Calculated properties

| Crystal | Space group | Case | Method | Remark | Result |
|---|---|---|---|---|---|
| GaAl3N4 | P-43m | -2% biaxial strain in the (001) plane | DFT (PBEsol) | - | static dielectric constant 8.7 |
| CsHINa | P4mm, no. 99 | - | DFT (PBE) | doubtful | harmonic average of the effective mass of holes over crystal directions 2.074 m₀ |
| O₁₂Pb₂SnSr₂Ti₂Zr | I4mm, no. 107 | (110) in-plane biaxial strain of -2% | DFT (PBEsol) | - | theoretical energy band gap 1.85 eV |
| Mo₃P₅TaW | P3m1, no. 156 | (101̄0) in-plane biaxial strain of -0.8% | optB88-vdW | - | theoretical energy band gap 0.00 eV |